a-SiO₂ with OH:Si = 1:6 (Si₃₆O₇₅H₆ cell), reaction Si-O + H2S → Si-SH + H-O of one molecule with one Si-O bond, at one 1.59 Å bond picked as typical, with the attacked Si bonded to 4 O, and the leaving O to 2 Si at an angle of 172° to the bond
functional: r2SCAN+rVV10
remark: the glass is a bond-switching model
calculated electronic gap of the cell at k = 0 before the gas molecule enters: 6.21 eV
calculated Γ-point band gap of the supercell in the pre-reaction complex: 4.32 eV

InGaZnO₄ in the amorphous state, reaction In-O + HBr → In-Br + H-O of one molecule with one In-O bond, at one 2.19 Å bond picked as typical, with the attacked In bonded to 6 O, and the leaving O to 4 In at angles of 108°, 112° and 139° to the bond
functional: PBE0-D3(BJ) on r2SCAN+rVV10 geometries
remark: a learned potential made the glass
calculated electronic gap of the cell at k = 0 before the gas molecule enters: 3.42 eV

amorphous organosilicate dielectric (SiCOH) with a CH₂ bridge fraction of 0.25 (model composition Si₃₂C₁₆O₄₈H₃₂), reaction Si-O + CH3OH → Si-OCH3 + H-O of one molecule with one Si-O bond, at one 1.64 Å bond picked for a low transition state, with the attacked Si bonded to 3 O and 1 C, and the leaving O to 2 Si at an angle of 131° to the bond
functional: PBE0-D3(BJ) on r2SCAN+rVV10 geometries
remark: the glass is a bond-switching model; the highest of 2 saddles
calculated band gap Eg at Γ for the transition structure: 7.23 eV

ZnSnO₃ in the amorphous state, reaction Zn-O + H2O → Zn-OH + H-O of one molecule with one Zn-O bond, at one 2.06 Å bond picked as typical, with the attacked Zn bonded to 4 O, and the leaving O to 3 Zn and 1 Sn at angles of 86°, 109° and 118° to the bond
functional: PBE0-D3(BJ) on r2SCAN+rVV10 geometries
remark: a learned potential made the glass
calculated electronic gap of the cell at k = 0 before the gas molecule enters: 3.16 eV
calculated Γ-point band gap of the supercell in the pre-reaction complex: 3.13 eV
calculated band gap Eg at Γ for the transition structure: 3.02 eV
calculated band gap Eg of the simulation cell (Γ point, product): 3.01 eV

hydrogen-free a-SiOC containing 9 at.% carbon (Si₄₂C₁₀O₆₄ cell), reaction Si-C + HCl → Si-Cl + H-C of one molecule with one Si-C bond, at one 1.88 Å bond picked for a low product, with the attacked Si bonded to 3 O and 1 C, and the leaving C to 4 Si at angles of 108°, 110° and 128° to the bond
functional: PBE0-D3(BJ) on r2SCAN+rVV10 geometries
remark: the glass is a bond-switching model; the highest of 2 saddles
calculated band gap Eg at Γ for the transition structure: 6.29 eV